DFT results

When Ba2Ag5Al5 (space group Pmmm) is calculated with r²SCAN, the plasma frequency is 4.39 eV, the rms Fermi velocity is 6.23 ×10⁵ m/s, the resistivity times mean free path is 17.2 ×10⁻¹⁶ Ω m², the lowest plasma frequency is 3.41 eV, the highest plasma frequency is 4.85 eV and the resistivity times mean free path along best axis is 14.2 ×10⁻¹⁶ Ω m².